DFT results

Calculations on interstitial ruthenium diffusion in tetragonal Ta (elemental tantalum) in P42/mnm with RPBE on r2SCAN geometries (remark: not checked against measurements) yield a formation energy of the highest transition state for Ru migration, referenced to bulk Ru of 3.20 eV.